Computed values

Task: estimate the r²SCAN+U and HSE06 result for Cu2CoSiO5 [C2/m].
Answer: highest polar LO phonon frequency 1006 1/cm

Q: What does r²SCAN with spin–orbit coupling give for holes in RbLiN2H4 [Pnma, no. 62]?
A: The maximum S²σ/τ at 300 K is 8.4 ×10¹⁰ W/(m K² s), the maximum S²σ/τ at 600 K is 9.6 ×10¹⁰ W/(m K² s) and the maximum S²σ/τ at 900 K is 9.4 ×10¹⁰ W/(m K² s).